Simulation summary

DFT-r2SCAN run on amorphous indium gallium oxide with an atomic In:Ga ratio of 2:1, Ga atom (bonded to 5 O; 2.06 Å from the defect) at an O vacancy holding one H (charge +1; as H on metal; the missing O was bonded to 1 In and 2 Ga; nearest metals Ga at 2.1 Å, Ga at 2.5 Å, In at 3.1 Å, Ga at 3.2 Å and Ga at 3.6 Å) (remark: such values missed their lab check; a learned potential made the glass; the sign means little, as η is near 1) finished: quadrupole interaction constant C_Q of the ⁷¹Ga nucleus = -9.6 MHz, asymmetry parameter of the nuclear quadrupole interaction = 0.94
B2GP-PLYP-D3(BJ)//ωB97X-D3(BJ) run on the gas-phase dissociative ionization e⁻ + Rh(MeCp)(C2H4)2 → Rh(C2H4)2⁺ + MeCp + 2 e⁻ (remark: not checked against measurements; a ground state's spin is unsure) finished: thermochemical reaction threshold ΔE(0 K) = 10.68 eV
r2SCAN+rVV10 run on amorphous SiO₂ with a surface Si-CH₃ density of 4.1 nm⁻², etch step (*O)2Si(CH3)2 + HF(g) + HF(g) → (*O)2SiF(CH3) + CH4(g) + HF(g) (HF replacing CH3, with a second HF as the proton's relay), Si center, neighbors before reaction O (1.64 Å), O (1.65 Å), C (1.84 Å) and C (1.85 Å), scission of the 1.85 Å bond, 1.45 nm² cell (remark: one patch of a glass that a learned potential made; one site of one small amorphous model) finished: Si-F distance at the transition state (a bond that the reaction forms) = 2.36 Å, F-H distance at the transition state (a bond that the reaction forms) = 1.15 Å, C-H distance at the transition state (a bond that the reaction forms) = 1.23 Å, F-H distance at the transition state (a bond that the reaction breaks, shorter of two) = 1.13 Å, F-H distance at the transition state (a bond that the reaction breaks, longer of two) = 1.43 Å, silicon–carbon separation in the transition state for the bond that breaks = 2.08 angstrom
DFT-PBEsol run on a 6-atom Pd cluster on monolayer MoS2, unreacted with the surface (remark: the same calculation in r2SCAN+rVV10 missed its lab check) finished: energy of the heaped or upright form less the flat-lying form = 0.06 eV
HSE06-D3(BJ)//r2SCAN+rVV10 run on β-Si3N4(0001) with 6.0 NH2 and 6.0 NH per nm², reaction N-H* + SiH(NMe2)3 → N-SiH(NMe2)2* + HNMe2 (first ligand exchange), 1.50 nm² cell (remark: r2SCAN+rVV10 missed its lab check on barriers) finished: Ea (relative to the adsorbed state) = 1.47 eV, transition-state energy relative to the separated reactants = 0.80 eV, energy barrier of the reverse surface reaction, from adsorbed products = 1.78 eV, Ea,overall incl. desorption (largest energy increase from any state to a later one) = 1.47 eV
r2SCAN-D4//ωB97X-D3(BJ) run on Cl⁺ fragment ion production via e⁻ + RhClBr → RhBr + Cl⁺ + 2e⁻ in the gas phase (remark: not checked against measurements) finished: thermochemical reaction threshold ΔE(0 K) = 16.44 eV
r2SCAN+rVV10 run on polar orthorhombic (Pca21) Hf0.5Zr0.5O2 with Gd on 6.25% of the cation sites and compensating vacancies on 1.56% of the O sites, (001) film at +3% biaxial strain, one quasi-random Hf15Zr15Gd2O63 cell, single domain, axis 1 the long one and 3 along the polarization as counted from fluorite (remark: not checked against measurements) finished: elastic tensor component C11 = 140 GPa, elastic tensor component C22 = 325 GPa, elastic tensor component C33 = 319 GPa, elastic tensor component C23 = 93 GPa, elastic tensor component C13 = 40 GPa, elastic tensor component C12 = 21 GPa
DFT-HSE06 run on orthorhombic AsGeSe (Pnna), Br_Se defect (remark: this method missed its lab check) finished: (-1/+1) thermodynamic transition level above the valence band edge = 1.60 eV, (-1/+1) thermodynamic transition level below the conduction band edge = 0.70 eV
DD-r2SCAN run on diamond cubic silicon, Va_Si-Clᵢ, net magnetization 0 μB (q = +1), 1 μB (q = 0) (remark: may be a broken-symmetry spin state; such values missed their lab check) finished: emission FWHM at 0 K for electron capture in charge state +1 = 0.03 eV, full width at half maximum of the emission band at 0 K for hole capture at charge 0 = 0.08 eV
PBE0-D3(BJ)//ωB97X-D3(BJ) run on gas-phase dissociative ionization e⁻ + GaMe2(StBu) → GaMe(StBu)⁺ + CH3 + 2 e⁻ (remark: not checked against measurements) finished: thermochemical reaction threshold ΔE(0 K) = 9.10 eV
PBEsol on r2SCAN geometries run on hexagonal silicon carbide (P6₃mc), gallium occupying the silicon site at a single Shockley fault with (4,2) stacking on the (0001) plane, 6H, Zhdanov sequence towards the Si face, q = -1 (remark: not checked against measurements) finished: dopant segregation energy at the site closest to the fault plane, taken from the side of the polar fault with the lower dopant energy, negative values meaning segregation is favored = 0.013 eV, dopant segregation energy at the most favorable site near the fault, taken from the side of the polar fault with the lower dopant energy, negative values meaning segregation is favored = -0.042 eV
transition-state theory on r2SCAN+rVV10 run on bare (100) face of TiN, reaction [C4H9S]* + Ru(EtCp)(dmpd) → dmpd* + [C4H9S]Ru(EtCp) (Ru(EtCp)(dmpd) = (2,4-dimethylpentadienyl)(ethylcyclopentadienyl)ruthenium) at a full inhibitor layer of butanethiol (bound by BuSH → C4H9S* + ½ H2; 5.6 per nm²), surface cell area 1.78 nm², p = 10 Pa (remark: not checked against measurements; from a constrained structure, not a true saddle; the final products' energy is unknown; the reference layer relaxed to a lower form; with estimated vibrations) finished: log10 of the site-normalised net rate (s⁻¹) at 150 °C, parallel reactions not considered = -96.4, log10 of the site-normalised net rate (s⁻¹) at 250 °C, parallel reactions not considered = -78.2, log10 of the site-normalised net rate (s⁻¹) at 350 °C, parallel reactions not considered = -65.8
DFT-r2SCAN run on tetragonal pentaniobium trisilicide (I4/mcm) finished: a = 6.586 angstrom, c-axis lattice parameter = 11.880 angstrom; vs measured: a = 10.04, c = 5.081 Å (β, W5Si3 type)
r2SCAN ΔSCF on HSE06 geometries run on amorphous InGaZnO₄ with an amorphous Al₂O₃ overlayer, Al atom (bonded to 4 O at 1.75 to 1.80 Å; 3.2 Å from the defect's centre; 0.4 Å into the amorphous Al2O3 from the interface) at interstitial H (charge +1; 2.2 Å into the amorphous InGaZnO4 from the interface) in a stack (remark: atoms' shifts narrowly missed their lab check; one small model of the interface; includes a wider rearrangement of the stack; the frozen core made Al's shifts 12% off in test molecules) finished: Al 2p binding energy shift relative to the average inside the defect-free amorphous Al₂O₃ = 0.31 eV
RPBE run on W at the coincidence boundary between Ru (0001) and WC-prototype TaN (0001) terminated by N, solute coverage 1 atom per 1.01 nm², 16:13 coincidence cell, 13.9° rotation, TaN strained 2.2% and 2.2% (remark: the same calculation in r2SCAN missed its lab check; an idealized interface, with no sites tried inside the TaN; the fracture surfaces are metastable) finished: Rice-Wang change in cleavage work per impurity atom (negative when embrittling), impurity left on the TaN side of the cleaved interface = 0.77 eV
r2SCAN+rVV10 run on polar orthorhombic (Pca21) HfO₂ with La on 3.12% of the cation sites and F on 1.56% of the anion sites, stress-free, Hf₃₁LaO₆₃F SQS supercell, one configuration finished: density = 10.373 g cm⁻³, effective phonon frequency of the polar modes = 305 cm⁻¹
ωB97M-V//ωB97X-D3(BJ) run on InCl₃···HCOOH precursor complex on the gas-phase protolysis pathway to In(HCOO)Cl₂ + HCl, spin-zero state (remark: not checked against measurements) finished: enthalpy change from the free reactants at 298 K = -98.3 kJ/mol
DFT-HSE06 run on intralayer Se interstitial in freestanding monolayer 2H-WSe₂ under 2% biaxial tensile strain (remark: the same atoms are lower as another defect; not checked against measurements) finished: neutral-state formation energy with the Se chemical potential set to elemental solid Se = 5.04 eV, energy of formation when neutral, tungsten-rich environment = 5.99 eV, energy of formation when neutral, selenium-rich environment = 5.04 eV
RPBE//rev-vdW-DF2 run on MoOI adsorbed on Mo(110) precovered with 6.2 O per nm², 1.12 nm² cell (remark: the same calculation in rev-vdW-DF2 missed its lab check on clean surfaces; the layer rearranges into a higher form than its reference, and a lower one may exist) finished: adsorption energy E_ads (negative = bound) = -3.74 eV, ΔE_ads relative to the clean surface (positive = weaker adsorption) = 1.18 eV
r2SCAN with semicore states run on amorphous gallium zinc oxide with an atomic Ga:Zn ratio of 5:1, O atom (bonded to 2 Ga and 1 Zn at 1.84 to 1.94 Å), sample 2, generated by quenching, no defect introduced (remark: such values missed their lab check; a learned potential made the glass) finished: ¹⁷O quadrupole coupling constant (C_Q) = 4.13 MHz
TASK run on vacant O site near the boundary between non-crystalline SiO₂ and non-crystalline InGaZnO₄, site in the amorphous InGaZnO₄ film, 3.3 Å off interface 1, bonds to 1 gallium, 1 indium and 2 zinc (remark: one site in one model; includes a wider rearrangement of the stack; not converged with the cell's size; a lower structure may be missing; the same calculation in HSE06 missed its lab check) finished: effective electron correlation energy, U_eff, of the defect in charge state +1 = -0.76 eV
HSE06 on r2SCAN+rVV10 geometries run on vacancy-compensated Ca-doped Pca2₁ ZrO₂, Ca on 3.12% of cation sites and vacancies on 1.56% of O sites, (001) epitaxial film, +2% biaxial strain, alloy modeled by one Zr₃₁CaO₆₃ SQS (remark: not checked against measurements) finished: theoretical band-gap energy (counting any defect levels) = 4.98 eV
DFT-PBEsol run on hexagonal BNi₄Y (P6/mmm), DFT-r2SCAN optimised crystal structure finished: areal ballistic conductance for transport normal to the (0001) plane = 0.630 ×10¹⁵ S/m², areal ballistic conductance for transport normal to the (101̄0) plane = 0.339 ×10¹⁵ S/m², areal ballistic conductance for transport normal to the (112̄0) plane = 0.341 ×10¹⁵ S/m², areal ballistic conductance for transport normal to the (101̄1) plane = 0.482 ×10¹⁵ S/m²
HSE06 on r2SCAN geometries run on a-InGaZnO (In:Ga:Zn = 4:2:3), In atom (bonded to 6 O at 2.05 to 2.26 Å), sample 2, generated by quenching, no defect introduced (remark: such values missed their lab check, which had only other elements; a learned potential made the glass) finished: ¹¹⁵In nuclear quadrupole coupling constant (C_Q) = -129 MHz